Relaxed structures from a DFT study of self-trapped holes (a peroxide at charge +2) in amorphous Ga-Zn oxide (Ga:Zn = 1:5)

They can include metastable forms and reference structures, such as a clean host or a free molecule. Learned potentials proposed many of the starting structures, and made any amorphous part.

A periodic cell (Ga12O78Zn60, charge +1, net moment 1 μB), relaxed in HSE06:
150
Lattice="12.244 0 0 0 12.244 0 0 0 12.244" pbc="T T T"
Zn 10.924 1.905 0.196
Ga 1.023 3.422 0.213
O 7.658 10.335 0.194
O 4.992 12.153 0.187
O 10.297 9.576 0.299
Zn 7.703 2.41 0.4
Ga 3.722 8.294 0.393
Zn 5.735 10.32 0.403
O 0.928 5.184 0.665
Ga 8.61 8.864 0.707
O 1.543 12.198 0.741
Zn 2.797 5.705 1.116
O 9.417 2.382 1.226
Zn 5.924 4.36 1.185
Zn 11.534 6.229 1.306
Zn 11.131 11.229 1.368
O 9.707 5.64 1.475
O 5.09 8.908 1.628
O 0.342 2.519 1.677
Zn 2.118 10.589 1.704
O 4.153 4.635 1.796
O 0.218 9.926 1.78
O 2.752 7.483 1.858
Zn 5.252 0.821 2.017
O 3.356 1.473 2.023
O 6.412 2.479 2.011
Ga 1.504 1.123 2.109
O 9.519 11.849 2.26
O 6.515 5.948 2.494
O 8.109 8.902 2.477
Ga 9.395 1.375 2.747
Zn 6.401 7.848 2.667
Zn 3.583 3.119 2.917
Zn 8.448 5.571 2.884
Zn 7.93 10.968 2.932
O 6.019 11.468 2.865
O 12.139 6.909 3.027
Zn 12.013 8.897 3.291
Zn 4.84 9.919 3.302
O 3.056 10.593 3.431
Zn 0.039 3.439 3.503
Zn 4.916 5.413 3.499
Zn 1.892 7.157 3.495
O 1.093 0.496 3.735
O 10.757 2.095 3.759
O 1.935 3.758 3.863
O 8.03 1.436 4.016
Ga 6.78 2.846 3.96
Zn 8.984 8.535 4.142
O 5.056 3.558 4.19
O 8 4.225 4.313
Zn 10.864 6.421 4.415
Zn 2.773 0.124 4.546
O 8.882 6.687 4.498
O 5.931 8.635 4.471
O 3.433 6.212 4.573
O 10.673 9.166 4.589
O 4.496 0.935 4.702
Zn 11.851 0.909 4.841
O 11.228 4.537 4.769
O 1.137 8.472 4.793
Zn 6.047 11.965 4.806
Zn 9.68 3.362 4.875
O 7.915 11.097 4.928
Zn 2.425 9.832 5.116
Ga 2.563 4.721 5.26
Zn 4.76 7.498 5.582
Zn 8.825 0.506 5.703
Zn 7.65 5.647 5.704
Ga 4.693 2.241 5.988
Zn 6.99 9.653 5.967
O 10.668 12.138 5.984
O 6.501 2.556 6.062
Zn 10.143 10.311 6.075
O 2.077 11.435 6.24
Ga 0.154 8.364 6.332
O 3.603 8.843 6.294
O 0.38 1.784 6.436
O 11.283 6.902 6.367
O 9.393 2.42 6.532
O 3.57 3.649 6.465
O 5.864 6.166 6.545
O 5.57 10.919 6.477
Zn 11.639 4.912 6.648
O 1.365 4.961 6.666
O 8.701 9.171 6.843
Zn 1.704 2.92 7.128
Zn 0.288 11.896 7.114
O 11.835 9.924 7.161
Zn 3.726 11.241 7.21
Zn 9.665 7.48 7.29
Ga 7.758 2.495 7.385
O 4.376 1.014 7.479
O 8.469 5.989 7.484
Zn 11.039 2.026 7.591
Zn 4.577 5.076 7.559
O 7.852 0.644 7.672
Zn 6.041 0.028 7.775
O 1.177 7.98 7.949
Ga 2.997 8.485 7.953
O 10.981 3.968 8.197
Zn 1.684 6.055 8.237
Zn 6.831 6.829 8.232
O 3.561 6.787 8.371
O 11.812 0.553 8.807
Zn 9.156 4.706 8.815
O 2.074 2.579 8.922
O 7.669 3.471 8.88
Zn 8.685 9.471 8.9
O 3.493 10 8.895
O 6.908 8.67 9.016
Zn 11.956 9.077 8.955
O 10.241 8.173 9.1
Zn 3.744 1.563 9.222
O 4.38 4.427 9.35
Zn 8.182 0.141 9.466
Zn 5.376 9.794 9.588
O 6.155 11.594 9.631
Zn 0.936 1.385 9.928
O 1.163 5.235 9.886
O 9.351 10.98 9.904
Zn 11.646 4.324 9.995
O 6.299 6.113 9.973
Zn 6.183 3.893 10.131
Zn 4.38 6.283 10.137
Zn 2.726 3.911 10.165
Zn 11.22 11.544 10.192
O 2.59 0.311 10.329
O 5.201 2.1 10.397
O 0.374 10.143 10.391
O 9.969 5.277 10.531
Zn 2.329 10.667 10.508
Zn 10.252 7.225 10.766
Zn 6.771 7.761 10.861
Ga 5.928 0.586 11.002
O 12.082 2.76 11.141
O 7.746 0.928 11.321
Zn 1.243 6.487 11.337
O 5.162 8.844 11.316
O 3.209 6.742 11.591
O 2.643 2.952 11.846
O 8.436 7.453 11.813
O 11.89 7.419 11.885
Zn 8.911 11.673 11.939
O 10.772 0.036 11.987
O 7.139 4.164 11.966
Zn 3.113 0.98 12.132
Zn 8.726 5.314 12.09
Zn 0.394 9.207 12.155
O 2.468 9.608 12.207

A periodic cell (Ga12O78Zn60, charge +1, net moment 1 μB), relaxed in r2SCAN:
150
Lattice="12.244 0 0 0 12.244 0 0 0 12.244" pbc="T T T"
O 7.574 10.334 0.017
O 2.695 9.816 0.143
Zn 10.966 1.987 0.226
Ga 1.037 3.545 0.233
O 5.056 12.149 0.201
O 0.965 0.071 0.291
Ga 3.791 8.352 0.287
Zn 7.709 2.406 0.361
Zn 5.713 10.312 0.402
O 10.172 9.798 0.552
O 0.909 5.306 0.698
Ga 8.591 8.933 0.652
O 9.416 2.516 1.21
Zn 5.855 4.343 1.168
Zn 2.773 5.829 1.16
Zn 11.489 6.276 1.282
O 9.681 5.666 1.472
O 0.364 2.538 1.637
O 5.104 8.856 1.609
Ga 1.385 0.94 1.836
O 3.235 1.421 1.783
O 4.084 4.659 1.814
O 2.632 7.673 1.895
O 0.224 9.859 1.914
Zn 5.221 0.787 1.986
O 6.362 2.459 1.978
Zn 2.135 9.834 1.981
O 9.279 11.938 2.118
Zn 10.754 10.724 2.227
O 8.007 8.948 2.437
O 6.494 5.891 2.492
Zn 6.411 7.794 2.62
Ga 9.352 1.447 2.685
Zn 3.49 3.042 2.833
Zn 8.431 5.54 2.866
O 5.914 11.455 2.894
Zn 7.807 10.976 2.957
O 12.15 6.792 3.068
Zn 4.852 9.835 3.325
Zn 12.001 8.705 3.389
O 1.051 0.387 3.53
Zn 0.05 3.357 3.495
Zn 4.909 5.358 3.515
O 3.069 10.477 3.541
Zn 1.899 7.079 3.56
O 10.764 2.041 3.712
Ga 6.747 2.836 3.948
O 1.929 3.694 3.87
O 8.058 1.502 4.012
O 10.466 9.683 4.037
O 4.987 3.484 4.146
Zn 8.95 8.536 4.087
O 7.975 4.233 4.309
Zn 10.835 6.295 4.393
Zn 2.686 0.066 4.45
O 8.909 6.706 4.473
O 5.955 8.578 4.467
O 3.419 6.169 4.551
O 4.376 0.921 4.673
Zn 11.896 0.85 4.757
O 11.216 4.449 4.782
O 1.086 8.43 4.85
Zn 5.92 11.948 4.829
Zn 9.649 3.29 4.851
O 7.818 11.179 4.939
Zn 2.413 9.789 5.227
Ga 2.549 4.682 5.259
Zn 4.782 7.448 5.566
Zn 8.821 0.486 5.708
Zn 7.659 5.631 5.689
Zn 6.982 9.65 5.938
Zn 10.207 10.284 5.945
O 10.7 12.132 5.947
Ga 4.649 2.232 5.951
O 6.471 2.514 6.026
O 2.039 11.46 6.223
O 0.368 1.838 6.318
O 11.29 6.903 6.309
O 3.528 8.664 6.279
O 9.375 2.397 6.534
O 3.56 3.648 6.484
O 5.871 6.118 6.527
Ga 0.268 8.268 6.482
O 5.503 10.875 6.461
Zn 11.632 4.879 6.644
O 1.353 4.999 6.658
O 8.764 9.123 6.653
Zn 1.685 2.892 7.114
O 11.817 9.873 7.111
Zn 0.275 11.889 7.093
Zn 9.678 7.452 7.263
Zn 3.668 11.314 7.27
Ga 7.722 2.453 7.376
O 4.397 1.031 7.498
Zn 11.054 2.034 7.547
O 8.473 5.968 7.46
Zn 4.601 5.061 7.577
O 7.861 0.612 7.685
Zn 6.06 12.209 7.744
Ga 3.083 8.493 8.024
O 1.221 8.009 8.083
O 10.966 3.967 8.194
Zn 1.712 6.065 8.233
Zn 6.833 6.826 8.202
O 3.594 6.759 8.423
O 11.897 0.615 8.749
Zn 9.116 4.667 8.8
Zn 8.718 9.472 8.8
O 3.604 10.049 8.8
O 2.077 2.636 8.916
O 7.602 3.452 8.865
O 6.948 8.683 8.922
O 10.273 8.163 9.04
Zn 11.948 9.176 9.018
Zn 3.772 1.649 9.209
O 4.412 4.378 9.355
Zn 8.244 0.1 9.505
Zn 5.391 9.819 9.554
O 6.202 11.604 9.608
O 9.446 10.941 9.751
O 1.117 5.346 9.899
Zn 0.924 1.477 10.006
Zn 11.623 4.387 9.989
O 6.318 6.122 9.957
Zn 2.658 4.06 10.095
Zn 11.207 11.661 10.144
Zn 6.181 3.914 10.167
Zn 4.409 6.282 10.185
O 2.621 0.519 10.477
O 9.907 5.265 10.509
O 0.294 10.209 10.509
O 5.118 2.06 10.626
Zn 10.211 7.214 10.71
Zn 6.832 7.802 10.806
Ga 6.03 0.522 11.029
O 12.127 2.873 11.14
O 5.194 8.802 11.24
Zn 1.99 11.11 11.192
O 7.837 0.9 11.335
Zn 1.196 6.632 11.35
O 3.189 6.79 11.612
O 10.767 0.216 11.85
O 8.458 7.465 11.785
O 2.711 3.303 11.86
O 11.795 7.464 11.872
Zn 3.524 1.512 11.976
O 7.104 4.172 11.969
Zn 8.691 5.34 12.091
Zn 12.002 9.402 12.241
Zn 9.054 11.597 12.158

A periodic cell (Ga12O78Zn60, charge +1, net moment 1 μB), relaxed in HSE06:
150
Lattice="12.244 0 0 0 12.244 0 0 0 12.244" pbc="T T T"
O 2.671 9.708 0.021
Zn 10.876 1.928 0.153
Ga 0.973 3.517 0.191
O 5.051 12.112 0.219
Zn 7.697 2.407 0.367
Ga 3.735 8.267 0.384
Zn 5.72 10.262 0.366
O 10.197 9.713 0.556
O 0.876 5.266 0.654
Ga 8.595 8.914 0.697
O 1.361 12.054 0.717
Zn 2.788 5.67 1.061
O 9.405 2.511 1.207
Zn 5.908 4.352 1.193
Zn 11.491 6.29 1.255
O 9.696 5.635 1.448
O 0.374 2.532 1.632
O 5.094 8.879 1.61
Zn 2.135 10.406 1.74
O 3.31 1.476 1.823
O 4.131 4.609 1.805
O 2.778 7.448 1.861
O 0.262 9.949 1.85
Zn 5.271 0.787 1.979
Ga 1.485 1.113 2.029
O 6.384 2.463 2.001
O 9.248 11.939 2.138
Zn 10.722 10.705 2.187
O 6.493 5.932 2.486
O 8.019 8.96 2.485
Ga 9.349 1.449 2.683
Zn 6.399 7.839 2.66
Zn 8.43 5.556 2.841
Zn 3.573 3.065 2.9
O 5.903 11.476 2.939
O 12.168 6.839 3.023
Zn 7.795 10.98 3.004
Zn 12.1 8.765 3.312
Zn 4.79 9.877 3.281
Zn 0.047 3.4 3.491
Zn 4.893 5.401 3.49
Zn 1.927 7.088 3.49
O 3.015 10.562 3.482
O 1.082 0.504 3.659
O 10.762 2.067 3.696
O 1.943 3.707 3.871
O 8.078 1.544 4.023
Ga 6.755 2.86 3.969
O 10.531 9.679 3.962
O 5.025 3.54 4.187
Zn 8.96 8.553 4.186
O 7.969 4.25 4.315
Zn 10.865 6.316 4.352
O 8.944 6.674 4.404
O 5.858 8.617 4.464
Zn 2.69 0.087 4.569
O 3.421 6.184 4.586
O 4.369 0.962 4.728
Zn 11.854 0.92 4.804
Zn 9.637 3.306 4.841
O 11.215 4.466 4.766
O 1.121 8.411 4.829
Zn 5.906 11.993 4.862
O 7.777 11.254 4.979
Zn 2.406 9.796 5.158
Ga 2.561 4.686 5.263
Zn 4.725 7.49 5.603
Zn 8.814 0.52 5.728
Zn 7.678 5.686 5.661
Zn 6.938 9.674 5.895
Zn 10.226 10.292 5.851
Ga 4.656 2.231 6.025
O 10.685 12.137 5.956
O 6.471 2.493 6.058
O 8.76 8.996 6.243
O 11.279 6.91 6.294
O 3.541 8.796 6.346
O 2.031 11.418 6.268
O 0.367 1.838 6.373
Ga 0.259 8.261 6.434
O 9.369 2.408 6.537
O 3.561 3.653 6.5
O 5.865 6.164 6.529
O 5.501 10.891 6.514
Zn 11.624 4.901 6.623
O 1.354 4.983 6.657
Zn 1.681 2.92 7.142
O 11.785 9.847 7.063
Zn 0.244 11.883 7.097
Zn 9.643 7.525 7.212
Zn 3.681 11.262 7.271
Ga 7.728 2.471 7.393
O 8.483 6.002 7.441
O 4.386 1.004 7.54
Zn 11.042 2.041 7.567
Zn 4.609 5.076 7.569
O 7.857 0.65 7.753
Zn 6.075 12.219 7.79
Ga 3.008 8.508 8.045
O 1.179 7.996 8.054
O 10.963 3.978 8.175
Zn 1.699 6.059 8.23
Zn 6.845 6.827 8.194
O 3.569 6.788 8.396
O 11.865 0.59 8.753
Zn 9.124 4.701 8.773
O 2.077 2.595 8.935
O 7.604 3.49 8.861
O 6.939 8.688 8.921
O 3.47 10.048 8.947
O 10.194 8.175 9.034
Zn 11.876 9.176 8.963
Zn 8.658 9.436 9.138
Zn 3.722 1.566 9.25
O 4.408 4.398 9.352
Zn 8.271 0.159 9.556
Zn 5.373 9.788 9.608
O 6.151 11.571 9.637
O 9.457 10.979 9.749
O 1.119 5.308 9.88
O 6.312 6.123 9.933
Zn 0.904 1.438 9.975
Zn 11.62 4.37 9.97
Zn 2.674 4.027 10.101
Zn 6.179 3.938 10.157
Zn 4.401 6.307 10.15
Zn 11.231 11.654 10.203
O 0.335 10.173 10.428
O 9.919 5.27 10.489
O 2.531 0.429 10.551
O 5.054 2.023 10.645
Zn 10.217 7.206 10.722
Zn 2.279 10.75 10.685
Zn 6.803 7.746 10.858
Ga 5.997 0.508 11.04
O 12.081 2.826 11.118
O 7.778 0.917 11.337
Zn 1.205 6.605 11.33
O 5.172 8.737 11.256
O 3.182 6.738 11.573
O 8.456 7.466 11.794
O 11.819 7.467 11.833
O 10.765 0.151 11.889
O 2.653 3.247 11.857
Zn 3.498 1.464 11.995
O 7.107 4.172 11.955
Zn 8.713 5.315 12.075
Zn 12.049 9.409 12.203
O 7.589 10.292 12.241
Zn 9.056 11.585 12.179

A periodic cell (Ga12O78Zn60), relaxed in r2SCAN:
150
Lattice="12.244 0 0 0 12.244 0 0 0 12.244" pbc="T T T"
Zn 10.91 1.92 0.157
Ga 1.039 3.443 0.209
O 4.967 12.183 0.183
Zn 5.713 10.329 0.319
Zn 7.734 2.424 0.353
Ga 3.728 8.305 0.369
O 10.234 9.741 0.521
O 0.929 5.219 0.631
Ga 8.62 8.953 0.62
O 1.611 12.226 0.677
Zn 2.791 5.702 1.091
O 9.434 2.501 1.22
Zn 5.917 4.356 1.157
Zn 11.537 6.266 1.241
O 9.716 5.687 1.454
O 5.084 8.952 1.588
Zn 2.109 10.577 1.631
O 0.354 2.539 1.674
O 4.161 4.647 1.786
O 2.799 7.473 1.863
O 0.279 9.946 1.863
Zn 5.235 0.853 2
O 6.422 2.494 1.993
Ga 1.476 1.096 2.074
O 3.344 1.476 2.088
Zn 10.783 10.741 2.149
O 9.289 11.943 2.128
O 8.016 8.979 2.409
O 6.526 5.971 2.466
Zn 6.381 7.874 2.604
Ga 9.352 1.455 2.715
Zn 8.452 5.579 2.841
Zn 3.566 3.143 2.921
O 5.943 11.514 2.906
O 12.186 6.843 3.007
Zn 7.815 10.981 2.963
Zn 12.122 8.772 3.303
Zn 4.791 9.936 3.27
O 3.015 10.614 3.43
Zn 0.056 3.391 3.521
Zn 4.937 5.446 3.48
Zn 1.952 7.113 3.492
O 1.089 0.537 3.743
O 10.752 2.047 3.744
O 1.939 3.835 3.842
O 8.046 1.509 4.045
Ga 6.765 2.874 3.951
Zn 9.027 8.534 4.003
O 10.529 9.686 3.98
O 5.053 3.592 4.189
O 8.002 4.262 4.285
Zn 10.874 6.344 4.339
O 8.927 6.729 4.447
O 5.897 8.662 4.433
Zn 2.789 0.152 4.483
O 3.47 6.233 4.566
O 11.19 4.498 4.716
O 4.483 0.965 4.75
O 1.137 8.425 4.817
Zn 11.897 0.968 4.898
Zn 9.652 3.312 4.868
Zn 5.999 11.986 4.854
O 7.872 11.192 4.958
Zn 2.387 9.861 5.106
Ga 2.58 4.751 5.266
Zn 4.753 7.533 5.568
Zn 7.645 5.646 5.658
Zn 8.842 0.507 5.771
Zn 6.983 9.646 5.898
Zn 10.194 10.28 5.868
Ga 4.703 2.264 6.037
O 10.738 12.126 5.998
O 6.504 2.618 6.1
O 0.259 2.265 6.243
O 2.027 11.468 6.245
O 11.308 6.87 6.257
O 3.535 8.83 6.28
Ga 0.296 8.206 6.433
O 9.389 2.394 6.545
O 3.572 3.678 6.49
O 5.866 6.181 6.499
O 5.544 10.89 6.5
Zn 11.701 4.768 6.574
O 1.395 5.106 6.648
O 8.764 9.086 6.579
O 11.79 9.793 7.047
Zn 1.725 2.947 7.146
Zn 0.239 11.711 7.114
Zn 9.692 7.417 7.179
Zn 3.692 11.296 7.231
Ga 7.757 2.477 7.436
O 8.467 5.963 7.424
O 4.397 1.014 7.506
Zn 11.065 2.052 7.584
Zn 4.611 5.106 7.565
O 7.862 0.639 7.747
Zn 6.07 12.234 7.796
Ga 3.035 8.513 7.991
O 1.206 7.981 8.064
O 10.989 4.003 8.197
Zn 6.844 6.833 8.176
Zn 1.757 6.042 8.289
O 3.624 6.817 8.384
O 11.924 0.585 8.659
Zn 8.693 9.445 8.687
Zn 9.175 4.725 8.796
O 2.1 2.614 8.925
O 7.684 3.502 8.902
O 6.915 8.694 8.88
O 3.492 10.051 8.894
O 10.222 8.095 8.997
Zn 11.855 9.125 8.967
Zn 3.759 1.572 9.244
O 4.404 4.457 9.356
O 9.498 10.927 9.493
Zn 8.234 0.047 9.586
Zn 5.384 9.803 9.563
O 6.161 11.586 9.653
Zn 0.94 1.407 9.934
O 1.199 5.258 9.923
O 6.353 6.135 9.932
Zn 11.674 4.359 9.992
Zn 6.198 3.91 10.13
Zn 11.195 11.64 10.106
Zn 2.76 3.938 10.192
Zn 4.441 6.326 10.162
O 2.577 0.32 10.29
O 5.222 2.118 10.402
O 0.314 10.173 10.389
O 9.971 5.269 10.524
Zn 2.274 10.682 10.571
Zn 10.241 7.223 10.713
Zn 6.839 7.809 10.793
Ga 5.958 0.597 11.017
O 12.126 2.788 11.111
O 5.185 8.787 11.242
Zn 1.241 6.605 11.323
O 7.765 0.906 11.358
O 3.214 6.746 11.577
O 10.694 0.191 11.753
O 8.471 7.479 11.762
O 11.857 7.461 11.838
O 2.682 2.969 11.865
O 7.144 4.19 11.953
Zn 3.138 0.987 12.107
Zn 8.725 5.348 12.076
Zn 12.112 9.415 12.195
O 2.577 9.669 12.194
O 7.591 10.357 12.242
Zn 9.028 11.666 12.222
